Calculated properties

Calculations on Mg5VO6 [C2/m] (temperature: 300) with Boltzmann equation in r2SCAN yield a mean relative phonon linewidth at 300 K (r2SCAN) of 0.7 %.
With r2SCAN+rVV10, we obtain for Ag2ZnSnTe3Se [Cm] an atomic volume of 30.1 Å³ per atom.
Calculations on a (110)-oriented surface of Sr3Bi5O12 [Ia-3d] with r2SCAN yield an E_vac − E_VBM of 4.44 eV.
With r2SCAN, we obtain for Li6Ir2Zn [P-3m1] a density of 6.99 g/cm^3, an energy above the convex hull of competing phases of 199 meV/atom, a cohesive energy per atom of 2.82 eV atom⁻¹ and a N(EF) of 0.41 per eV per atom.
Calculations on CaGe4O9 [C2] with r2SCANh yield an atomic volume of 12.0 Å³ per atom.
With r2SCAN+rVV10, we obtain for CdGe2As2 [R-3m] a magnetization M of 0.00 Bohr magnetons per atom.
With r2SCAN, we obtain for TaS2 [P63/mmc] a theoretical bandgap of 0.00 eV.
With r2SCAN+rVV10, we obtain for Ca5CrN5 [C2/m] a shear modulus of 34 GPa and an elastic modulus (E) of 86 GPa.